According to HSE06@PBE, orthorhombic In₂GaP₃ (010) [#44] (18.2 Å film) has an EA of 3.69 eV. At the GGA-PBE level, the (100) surface of TiRuO4 [Cmmm] (6.5 Å film) shows an average nearest-neighbor distance of 1.889 Å, a geometric slab thickness excluding atomic radii of 5.942 Å and a closest atom–atom distance of 1.825 Å.